Computed values

We ran LDA on RuSb4 in C222_1 and found that its formation enthalpy is -0.09 eV per atom.